Crystal & Case & Theory & Remark & Calculated VBM–CBM gap (of a single domain, on the supercell's k-mesh) [eV] & Calculated VBM–CBM gap (with the walls, on the supercell's k-mesh) [eV] & Upward shift of the valence band top from its single-domain position [eV] & Conduction band edge energy referenced to the single-domain conduction band edge [eV] \\
\hline
180° domain wall on (010) in polar orthorhombic (Pca21) ZrO2 & with the tetragonal pattern reversed and the polar layers in register, which is locally Pbca & HSE06 on r2SCAN+rVV10 geometries & not checked against measurements & 5.53 & 5.48 & -0.01 & -0.06 \\